DFT results

H-covered Ag(111) at a coverage of 3.5 H atoms/nm², starting from the clean surface, 0.86 nm² cell by r2SCAN+rVV10 => broken backbonds per supercell 0